Crystal & Space group & Case & Theory & Remark & Result \\
\hline
cubic TaC & Fm-3m, No. 225 & vacancy-mediated Ti diffusion, substitutional on the Ta site, paired with V_Ta & HSE06 on r²SCAN geometries & not checked against measurements; a hybrid on so coarse a k-mesh is unreliable in a metal; activation energies built on it missed their lab check & migration barrier in all three dimensions 5.56 eV \\
amorphous In-Zn oxide (In:Zn = 1:3) & - & O atom (bonded to 4 Zn; 3.99 Å from the defect) at interstitial H (charge +1; as a hydroxyl; nearest metals Zn at 2.3 Å, Zn at 2.3 Å, Zn at 2.5 Å, Zn at 2.5 Å and In at 2.6 Å) & HSE06 on r²SCAN geometries & such values missed their lab check; a learned potential made the glass & ¹⁷O C_Q 3.28 MHz \\
Er-doped wurtzite GaN with Er on 16.7% of cation sites & - & unstressed, disorder represented by a single Ga40Er8N48 quasirandom cell & HSE06 hybrid DFT & not checked against measurements & clamped static relative permittivity perpendicular to the c axis 10.02; ε∥(0) for E ∥ c at fixed strain 11.85 \\
hydrogen-free a-SiOC containing 9 at.% carbon (Si42C10O64 cell) & - & one CO molecule, in the ring of 7 Si and 7 O forming one cell's limiting constriction, whose centre lies 2.31 Å from the nearest atom of the undistorted network, shortest contact 2.52 Å for C···O & rev-vdW-DF2 on r²SCAN+rVV10 geometries & not checked against measurements; the glass is a bond-switching model; for the intact gas, which may also react with the glass & activation energy of permeability (peak of the lowest-barrier path across the glass, gas-phase reference) 0.78 eV; ETS − E_min for diffusion (TS: highest point of the easiest path through the glass, min: lowest-energy site) 1.11 eV \\
TiN(111), with a full layer of NH in the places of the next N & - & reaction N-H* + HfCl4 → N-HfCl3* + HCl, 0.93 nm² cell & RPBE//r²SCAN+rVV10 & r2SCAN+rVV10 missed its lab check on barriers & surface reaction barrier starting from the adsorbed state 0.42 eV; TS energy relative to separated reactants 0.79 eV \\
additional Cu atom in organosilicate glass (SiCOH) containing one CH3 group for every three Si & - & charge q = 0, average of all cells & r2SCAN meta-GGA & the glass is a bond-switching model & Bader charge of Cu at the transition state of migration 0.16 e; net spin moment at the migration saddle point 1 Bohr magnetons; distance between Cu and the closest neighboring atom in the activated state of migration 1.86 Å; elastic strain energy of the glass network at the migration transition state 0.75 eV \\
an O vacancy holding two H in amorphous In-Ga-Zn oxide (In:Ga:Zn = 10:1:1) & - & - & HSE06 (relaxed in HSE06) & a learned potential made the glass; not checked against measurements; in r2SCAN it would probably ionise first at some sites; a larger cell would probably lower r2SCAN's barrier at most sites & standard deviation over sites of the lowest single-jump migration barrier (two metal–H to one metal–H plus OH, charge 0) 0.53 eV \\
H2S/MgO(100) adsorption system with a bare substrate & - & intact molecule, surface coverage 0.71 nm^-2 & ωB97M-V//r²SCAN+rVV10 & not checked against measurements; at best metastable, as a reacted form is lower in r2SCAN+rVV10 & adsorption energy E_ads (negative = exothermic) -0.28 eV \\
isolated system of one neutral potassium atom and one neutral germanium atom & - & lowest electronic state found, relative to the separated-atom limit & scalar-relativistic Hartree-Fock & not checked against measurements & pair interaction energy at an interatomic distance of 0.5 Å 1160.9 eV; pair interaction energy at an interatomic distance of 0.6 Å 629.2 eV; pair interaction energy at an interatomic distance of 0.7 Å 373.7 eV; pair interaction energy at an interatomic distance of 0.8 Å 239.7 eV; pair interaction energy at an interatomic distance of 0.9 Å 161.1 eV; pair interaction energy at an interatomic distance of 1 Å 109.7 eV \\
wurtzite GaN & - & Cr-on-Ga substitution (CrGa), defect charge +1, spin moment 2 μB, concentration 1·10²⁰ cm⁻³, neglecting scattering by free electrons and holes & HSE06 (partly with r²SCAN force constants) + T-matrix and Boltzmann transport & the same calculation in r2SCAN missed its lab check on dopants that give free carriers; the defect's scattering is probably a little low; leaves out scattering by the defect's spin or reorientation; the change in the bonds probably reaches beyond the atoms calculated; from a small supercell, whose images affect the defect strongly & average phonon-defect scattering rate at 1 THz due to force-constant changes only 0.0067 ns⁻¹; average phonon-defect scattering rate at 1.5 THz due to force-constant changes only 0.037 ns⁻¹; average phonon-defect scattering rate at 2 THz due to force-constant changes only 0.13 ns⁻¹; average phonon-defect scattering rate at 3 THz due to force-constant changes only 0.73 ns⁻¹; average phonon-defect scattering rate at 4 THz due to force-constant changes only 2.9 ns⁻¹; average phonon-defect scattering rate at 6 THz due to force-constant changes only 14 ns⁻¹ \\
Ru(0001) (clean surface) & - & reaction HfI4 → HfI3* + I* at a full inhibitor layer of trimethoxy(propyl)silane (bound by Si(nPr)(OMe)3 → SiC6H15O3* + ½ H2; 1.9 per nm²), less one molecule per cell,, 10 Pa gas pressure, 1.57 nm² cell & transition-state theory on r²SCAN+rVV10 & not checked against measurements; an unconfirmed saddle; with estimated vibrations & Arrhenius activation energy of the reaction from the adsorbed state at 250 °C 0.16 eV; log10(ν / s⁻¹) of the reaction out of the adsorbed state at 250 °C 13.1; log10 k_fwd (k_fwd in s⁻¹, adsorbed reactant) at 250 °C 11.6; log10(k_rev/s⁻¹) at 250 °C 12.3; log10 of the forward rate per site in s⁻¹ at 250 °C, ignoring the reverse reaction 3.9 \\
cubic CoSi2 & Fm-3m, No. 225 & freestanding 1.24 nm (100) film, 9-atomic-layer slab, Si termination on both surfaces, ordered N overlayer adsorbed on the upper one at a coverage of 7.1 atoms/nm², 300 K, current ∥ [011], atomic-sphere projection & r2SCAN meta-GGA & - & G_ads/G_total (ballistic, adsorbed N) 1.2 %; layer-resolved ballistic conductance fraction (layer 1 from the top, Si plane) 2.7 %; layer-resolved ballistic conductance fraction (layer 2 from the top, Co plane) 8.9 %; layer-resolved ballistic conductance fraction (layer 3 from the top, Si plane) 3.3 %; layer-resolved ballistic conductance fraction (layer 4 from the top, Co plane) 14.6 %; layer-resolved ballistic conductance fraction (layer 5 from the top, Si plane) 4.8 % \\
low-density amorphous structure of InGaZnO4 at 5.53 grams per cubic centimetre & - & O atom (bonded to 2 In and 1 Ga; 2.85 Å from the defect) at interstitial H (charge -1; as H on metal; nearest metals Zn at 1.6 Å, Zn at 1.7 Å, In at 2.3 Å, Ga at 3.3 Å and Zn at 3.5 Å) & HSE06 on r²SCAN geometries & such values missed their lab check; a learned potential made the glass; usually not the lowest form at this charge & ¹⁷O C_Q 5.69 MHz \\
O-site N dopant in amorphous InGaZnO (In/Ga/Zn = 3/1/1) & - & O site with Zn–O = 1.91 Å and In–O = 2.02, 2.03 Å before defect formation & HISS & a learned potential made the glass; not checked against measurements, and a related check on crystals missed; a single hole may be bound too weakly; one site in one model & effective two-electron correlation energy (U_eff) -0.01 eV \\
hydroxylated bixbyite Y2O3(111), with 3.1 bridging OH per nm² & - & adsorbed product of the step O-H* + MoO2Cl2 → O-MoO2Cl* + HCl, coverage 0.52 per nm² & r²SCAN on r²SCAN+rVV10 geometries & the product may have lower forms & change in the vacuum energy level from the adsorbate-free to the adsorbate-covered surface 0.37 eV \\
bare W(110) & - & reaction [C2H5O]* + HfCp2Me2 → Me* + [C2H5O]Hf(C5H5)2Me (HfCp2Me2 = bis(cyclopentadienyl)dimethylhafnium) at a full inhibitor layer of ethanol (bound by EtOH → C2H5O* + ½ H2; 6.7 per nm²), 1.48 nm² cell & r²SCAN+rVV10 & not checked against measurements; a higher saddle may lie on the way; an inhibitor lifts off the surface, over an unknown barrier; includes a rearrangement of the surface; the top may be a constrained point on the way into the layer & TS energy relative to separated reactants 2.18 eV \\
zinc-blende Si0.5Ge0.5 & - & Pt-on-Si substitution (PtSi), ordered alloy, ground-state structure in each charge state & r2SCAN meta-GGA & the spin is unsure; not checked against measurements & V_rel (q = -1, EF = VBM) 1.5 Å^3; relaxation volume ΔV_rel of the -1 charge state, Fermi energy at the conduction band edge 4.3 Å^3; lowest (most negative or least positive) strain derivative of the formation energy among defect orientations, (001) biaxial tension, charge state -1, Fermi level at the valence band maximum -125 meV/%; maximum dE_f/dε over defect orientations for biaxial tensile strain in the (001) plane, q = -1, EF at the VBM 47 meV/%; strain derivative of the defect formation energy for uniaxial stress along [110] (tensile strain positive), charge state -1, EF at the VBM, minimum over defect orientations -106 meV/%; maximum strain derivative of the defect formation energy over orientations, uniaxial tension along [110], charge state -1, Fermi level at the VBM 23 meV/% \\
gaseous PEt & - & name: ethylphosphorus & binary-encounter-Bethe (BEB) theory on Hartree-Fock orbitals with an ωB97M-V threshold & not checked against measurements & ⟨σ_ion v⟩ for Maxwellian electrons at kT_e = 2 eV 4.6e-16 m³/s; ⟨σ_ion v⟩ for Maxwellian electrons at kT_e = 3 eV 3e-15 m³/s; ⟨σ_ion v⟩ for Maxwellian electrons at kT_e = 5 eV 1.6e-14 m³/s; ⟨σ_ion v⟩ for Maxwellian electrons at kT_e = 10 eV 7.4e-14 m³/s \\
gaseous SiOBr2 & - & name: dibromooxosilicon & CCSD(T)//ωB97X-D3(BJ) & not checked against measurements & vertical electron affinity 0.56 eV; adiabatic electron affinity (EA_a) 1.96 eV; vertical detachment energy of the anion 3.09 eV \\
amorphous SiO2 with 4.1 OH/nm² & - & RuO4 adsorbed on a full inhibitor layer of methanesulfonic acid (bound by MeSO3H + OH* → CH3SO3* + H2O; 3.4 per nm²), less one molecule per cell,, 10 Pa gas pressure, 1.45 nm² cell & transition-state theory on ωB97M-V//r²SCAN+rVV10 & not checked against measurements; one patch of a glass that a learned potential made; the slab has a lower form; with estimated vibrations & log10 of the equilibrium fractional coverage by the intact molecule at 250 °C, ignoring reactions -6.6 \\
amorphous HfO2 with 6.7 OH/nm² & - & reaction [C2H3O2]* + Hf(MeCp)2Me2 → Me* + [C2H3O2]Hf(MeCp)2Me* (Hf(MeCp)2Me2 = dimethylbis(methylcyclopentadienyl)hafnium) at a full inhibitor layer of acetic acid (bound by AcOH + OH* → C2H3O2* + H2O; 6.7 per nm²), surface cell area 1.19 nm² & optB88-vdW//r²SCAN+rVV10 & not checked against measurements; from a constrained structure, not a true saddle; one patch of a glass that a learned potential made & TS energy relative to separated reactants 1.00 eV; surface reaction barrier starting from the adsorbed state 2.09 eV \\
OH-terminated a-WO3 (4.1 OH/nm²) as a model for tungsten native oxide & - & reaction Ru(cymene)(chd) → C16H21Ru* + H* (by C-H scission; Ru(cymene)(chd) = (1,3-cyclohexadiene)(p-cymene)ruthenium), surface cell area 1.46 nm² & r²SCAN+rVV10 & not checked against measurements; one patch of a glass that a learned potential made & reaction energy to the adsorbed products, relative to the separated reactants -0.10 eV \\
bare Mo(110) slab & - & reacted ClF3 (split into Cl (on Mo) and 3 × F (on Mo)), adsorbed at a surface density of 0.89 × 10¹⁴ per cm² & r²SCAN on r²SCAN+rVV10 geometries & other products may be lower & Φ (with adsorbate) 4.60 eV \\
reactant complex of the gas-phase protolysis Ir(C2H4)2Cp + HCl → Ir(C2H4)2Cl + CpH & - & spin multiplicity 1 & ωB97X-D3(BJ) & - & H–C distance (bond formed in the reaction) 2.81 Å; Mayer bond order of the new H–C bond made by the reaction 0.00 \\